double perovskite MgLa2GeO6 | r2SCAN meta-GGA | calculated band-gap energy: 4.92 eV